DFT results

compound  space group  case  functional  average distance between Mo and its 10 nearest neighbours [angstrom]
MoWGe4  Cmme  2 + 2 superlattice  r²SCAN  2.710